Bi3SbS3Te3 [Cm]
functional: PET-OMat-S (machine-learned potential)
remark: without LO-TO splitting
highest-frequency Γ mode without LO–TO splitting: 228 cm-1

Al4GeSiS10 [Pmn2_1], neutral S_i center, 32-atom simulation cell, with respect to the elemental phases
functional: PBEsol
remark: doubtful: it includes the strain energy of another functional's geometry
E_form: 0.32 eV

InAlO3 [Cc], (010) slab, film 12.1 angstroms in thickness
functional: RPBE
valence band maximum below the vacuum level: 6.37 eV

SnGeSi [P3m1]
functional: r²SCAN
remark: doubtful
electronic density of states near the Fermi level (within about 0.2 eV): 0.021 states/eV per atom

AgAlTe2 [P3m1], (11-20) slab, film 8.8 angstroms in thickness
functional: PBE
valence band maximum below the vacuum level: 5.25 eV

Rh2O3 [R-3c], (0001) slab, film 7.0 angstroms in thickness
functional: PBE
average nearest-neighbor distance ⟨d_NN⟩: 1.983 angstrom
slab thickness between the outermost nuclei: 5.717 angstrom
minimum nearest-neighbour distance: 1.927 angstrom

monoclinic NaOH, (010) slab, film 8.4 angstroms in thickness
functional: HSE06@PBE
E_vac − E_CBM: 1.38 eV

m-HfO2, (001) slab, film 5.2 angstroms in thickness
functional: HSE06
valence band maximum below the vacuum level: 8.24 eV

CdPb [P-6m2]
functional: PBEsol
formation energy: 0.08 eV atom⁻¹

InBAl8As6Sb4 [Pm]
functional: PBE
remark: doubtful: it includes the strain energy of another functional's geometry
energy relative to the composition-weighted average of BAl4As3Sb2 and InAl4As3Sb2 in their R3m forms: -13.33 meV atom⁻¹

Ta4VC5 [Immm], (010) slab, film 4.4 angstroms in thickness
functional: PBEsol
electronic density of states near the Fermi level (within about 0.2 eV): 0.405 states/eV per atom

wurtzite InP [P6_3mc], (10-10) slab, film 14.4 angstroms in thickness
functional: PBE+rVV10L
remark: doubtful: it includes the strain energy of another functional's geometry
surface energy γ: 0.65 J/m2
expt.: InP (F-43m): surface energy 0.86 J/m² ((110) face, fracture surface energy)

YbBiSb [Amm2], Si_Sb center (next to 4 Bi, 2 Sb and 6 Yb), substituted fraction x = 1/12
functional: PBE
electronic density of states near the Fermi level (within about 0.4 eV): 1.323 states/eV per atom

BiTaS2Se2 [Cm], sheet, 2 monolayers
functional: PBE+D3(BJ)
average nearest-neighbor distance ⟨d_NN⟩: 2.570 angstrom
thickness d from the bottommost to the topmost atom: 9.643 angstrom
mean layer spacing: 6.102 angstrom

SnBiSbTe4 [R3m], sheet, 2 monolayers
functional: r²SCAN
remark: doubtful
valence band maximum below the vacuum level: 4.92 eV

rutile MgF2 [P4_2/mnm], (110) slab, film 13.1 angstroms in thickness
functional: PBE0
valence band maximum below the vacuum level: 10.93 eV